Calculated properties

scandium digermanide (ScGe₂) (Cmcm), (111) surface plane / r2SCAN / r2SCAN molecular adsorption energy of H₂ -0.19 eV
Y2GeTe4 (R-3m) / r2SCAN+rVV10 / magnetization M 0.00 μB per atom
AlZnSbTe (R3m) / HSE06 / theoretical VBM–CBM gap 2.05 eV
Ac₃AsS₃ (213̄1) surface (R3c) / r2SCAN (remark: may be polar) / surface energy 0.89 J/m2
Al₂PI₂Br (I4̄2d), Te incorporated on the I sublattice / r2SCAN, against HSE06's band edges / donor ionization energy 2.83 eV / acceptor ionisation energy (EA − EV) 1.45 eV / distance of the deepest charge transition level from the closer band edge 1.45 eV / defect luminescence band maximum 1.47 eV / classical energy barrier to non-radiative capture at the defect 1.27 eV
MoAg₄O₅ (I4̄) / r2SCAN+U / mean atomic volume 16.7 Å³/atom
NiBi₂O₄ (P4/ncc) / r2SCAN / theoretical VBM–CBM gap 0.18 eV
Na2BaPb2TeSe3 (R3m) / r2SCAN+rVV10 / mean atomic volume 30.5 Å³/atom
copper oxyselenite (Cu₂O(SeO₃)) (P2₁3) / r2SCAN+U, with faces that a learned potential relaxed and DFT didn't / E_f (5 nm NP, from slabs relaxed by MLIP, not DFT) -0.782 eV/atom
V-phase AlSc₂Si₂ / PBEsol / ρ_calc 3.38 g cm⁻³ / formation energy ΔEcp relative to the most competing phases -26 meV/atom / DOS at the Fermi level 0.34 per eV per atom
OsHfBa₂O₆ (Fm3̄m) / PBEsol / ρ_calc 9.11 g cm⁻³ / DOS at the Fermi level 0.21 per eV per atom
SnGeO3 (R-3) / PBEsol / shear modulus of elasticity 26 GPa / modulus of elasticity 64 GPa
Y₂Sr₅O₈ (Cmcm) / r2SCAN+rVV10 / mean atomic volume 15.9 Å³/atom
ditellurium pentoxide (Te₂O₅) (P2₁), (001) surface plane / HSE06, as a correction to r2SCAN+rVV10 / HSE06 ionization potential 8.21 eV / electron affinity χ of the lowest-energy surface calculated with HSE06 4.92 eV
BiRbO₃ (R3̄) / r2SCAN+rVV10 / ρ_calc 6.28 g cm⁻³ / formation energy ΔEcp relative to the most competing phases -59 meV/atom / energy of cohesion 3.67 eV/atom
AgNaF₂ (R3̄m) / r2SCAN / magnetization M 0.00 μB per atom